* initially bare Mo(110), then modified (added Br: 7.2 per nm²), recoil ejection of MoBr from the surface, kick along the outward normal to the group MoBr as a whole with ligands that it shared with its neighbours, which has 10 Mo-Mo, 1 Mo-Br and 2 Br-Mo bonds to the surface and whose Mo lies 2.07 Å below the highest atom, 0.84 nm² cell at 0 K: r2SCAN molecular dynamics (remark: not checked against measurements) outward translational energy of desorbed MoBr (estimated, 11.04 eV recoil) 0.00 eV, outward translational energy of desorbed MoBr (estimated, 11.65 eV recoil) 0.26 eV